HSE06 hybrid DFT predicts that interstitial Al (Alᵢ) in monoclinic B₄C (No. 8) has a d_min(Al–C), q = +3 of 1.87 Å, a d_min(Al–B), q = +1 of 1.93 Å, a d_min(Al–C), q = -1 of 1.93 Å and a d_min(Al–C), q = -2 of 1.95 Å.
DD-RSH-CAM gives a substitutional Al impurity at the Si site (Al_Si) in 4H-SiC (on the 2b site with 4 C neighbours at a mean 1.89 Å) (remark: this charge state isn't settled) a d_min(Al–C), q = 0 of 1.96 Å and an Al off-site displacement, q = 0 of 0.02 Å.